Computed values

* Mo₂Co₃RhCu₂ (space group C222): r²SCAN transverse acoustic velocity v_T in polycrystalline form 3.182 km s⁻¹, θ_D from the mean sound velocity 461.5 K
* Ce₂O₂S (112̄0) (space group P3̄m1), 3.9 Å film: PBEsol N(E) within ~0.2 eV of E_F 2.731 states/eV per atom, degree of spin polarisation around E_F 97.41 %, maximum site-projected spin moment 0.885 μB
* Sb₆S₂Te₇ (110) (space group C2/m), 8.2 Å film: GAM electron affinity (EA) 4.20 eV
* YAuAl (space group Pnma): HSE06 N(E) within ~0.4 eV of E_F 0.385 states/eV per atom
* Ti₂CN (space group P3m1), substitutional molybdenum on the titanium site (site 1 of 6), 1 in 24: r²SCAN N(E) within ~0.4 eV of E_F 0.331 states/eV per atom
* Ba₈AgAs₅ (space group I4̄), neutral barium vacancy (site 2 of 2), 28-atom cell, from the pure elements: HSE06 (remark: doubtful: it includes the strain energy of another functional's geometry) formation energy E_f 1.99 eV
* TiBr₂I (space group Ama2): rVV10 average volume per atom 30.5 Å³ per atom
* Ag₂CdSiSSe₃ (010) (space group Cm), 4.1 Å film: PET-OMat-S (machine-learned potential) surface energy γ 0.26 J/m²